Simulation summary

## Rb2PtSe2 (Immm, no. 71), +3.6% biaxial strain in the (100) plane
DFT-PBEsol results
calculated smallest direct gap: 1.502 eV

## Sc6TeO12 (R-3, no. 148)
LAK results
calculated smallest direct gap: 4.542 eV

## TiOs2Ge (Fm-3m)
DFT-HSE06 results
remark: doubtful
calculated smallest direct gap: 0.743 eV

## CsLuO2 (P6_3/mmc, no. 194)
DFT (LDA) results
calculated smallest direct gap: 2.794 eV

## ZnAgGaTe3 (Cm, no. 8)
DD-RSH-CAM results
calculated smallest direct gap: 1.084 eV

## BaAu2P4 (Fddd, no. 70), +2% biaxial strain in the (010) plane, other dimensions held
DFT-HSE06 results
calculated smallest direct gap: 1.065 eV
energy relative to the unstrained cell: 5.498 meV/atom
mean in-plane stress, positive in tension: 1.798 GPa

## B4PAsSb2 (I-42m, no. 121), -1.5% biaxial strain in the (001) plane
DFT (LDA) results
calculated smallest direct gap: 0.839 eV

## PbAl2ZrO6 (P-3m1, no. 164)
DFT-HSE06 results
calculated smallest direct gap: 2.368 eV